First-principles data

Calculations on CuO2F6 (P-1) (under 1 GPa) with rVV10 yield a net magnetic moment μ of 0.11 μB/atom. With DFT (PBEsol), we obtain for TiVN (P3m1) (remark: doubtful) a basal-plane ρe-ph at 300 K of 43.81 μΩ cm, a ρph(300 K) along c of 35.73 μΩ cm, an electron-phonon coupling constant λ of 0.184 and an electronic mean free path at T = 300 K of 7.316 nm. With r2SCAN+SOC, we obtain for YHf2Rh3 (P4/mmm) a volume per atom of 18.3 Å³/atom. With PET-OMat-S (machine-learned potential), we obtain for HfPdCu4 (F-43m) a longitudinal sound velocity vl (polycrystalline) of 4.563 km s⁻¹, a transverse acoustic velocity vT in polycrystalline form of 2.290 km s⁻¹ and a ΘD (elastic) of 320.2 K. With DFT (PBEsol), we obtain for NbMo4Pt2Rh (P-4m2) a c33 of 477.6 GPa, a c44 of 40.22 GPa, a Poisson's ratio (Hill) of 0.368, a longitudinal sound velocity vl (polycrystalline) of 5.295 km s⁻¹, a transverse acoustic velocity vT in polycrystalline form of 2.422 km s⁻¹ and a ΘD (elastic) of 327.2 K. With DFT (PBEsol), we obtain for ScPt2Si2 (C2/m) a calculated band-gap energy of 0.00 eV. Calculations on Zn6SnO8 (Fm-3m) with DFT (PBEsol) (remark: without LO-TO splitting) yield a highest optical phonon frequency at Γ of 581 cm⁻¹. Calculations on Sc2CuAl3 (R-3m) with HSE03+SOC yield a calculated band-gap energy of 0.00 eV. With DFT (PBEsol), we obtain for BaBe2PAs (I4mm) a crystal density of 4.749 g/cm3, an avg. NN distance rNN of 2.465 angstrom, a lattice parameter a of 3.776 angstrom, a length of lattice vector c of 12.82 angstrom and an average distance from the Ba site to its 20 nearest neighbors of 3.559 angstrom. Calculations on RuCuAl6 (Fm-3m) with HSE03 yield a volume per atom of 14.4 Å³/atom. Calculations on Sc4P3Se (Pm-3m) with TPSS yield a volume per atom of 19.1 Å³/atom. Calculations on Cd2Zn2SSe3 (P3m1) with N12-SX yield a calculated band-gap energy of 1.94 eV. With r2SCAN meta-GGA, we obtain for BaAuAs (P63/mmc) an enthalpy of formation of -1.08 eV per atom. Calculations on In4AlGaN6 (Pm) (+2% uniaxial strain along [100]) with HSE06 hybrid DFT yield a calculated band-gap energy of 1.17 eV. Calculations on MgCdMn4Te6 (P3m1) with SevenNet-0 (machine-learned potential) (remark: not the ground state) yield a lowest optical phonon frequency at Γ (imaginary shown as negative) of 17.40 cm⁻¹. Calculations on BaMg2O3 (Immm) (under 4 GPa) with HSE06 hybrid DFT yield a calculated band-gap energy of 4.74 eV.